crystal  symmetry  case  theory  result
hexagonal YGaO3  No. 185  Se on the Ga site, on 1 of 6 sublattice sites  DFT-HSE06  computed widest gap in the density of states around EF 1.642 eV; computed energy of the lowest unoccupied state relative to the highest occupied state 1.642 eV; total magnetization of the cell 1 Bohr magnetons
Co2PtSi2  No. 127  -  MACE-MPA-0 (machine-learned potential)  elastic stiffness constant C44 62.64 GPa; νH 0.367; longitudinal wave velocity of the polycrystalline aggregate 5.602 km s⁻¹; S-wave velocity of the polycrystalline material 2.564 km s⁻¹; ΘD (elastic) 377.2 K